First-principles data

Task: estimate the HSEsol result for HfAu5 (Cmmm).
Answer: DOS near E_F (about ±0.2 eV) 0.361 states/eV per atom

Task: estimate the DFT-PBEsol result for In5GaP4Sb2 (Cm).
Answer: mean atomic volume 27.2 Å³ per atom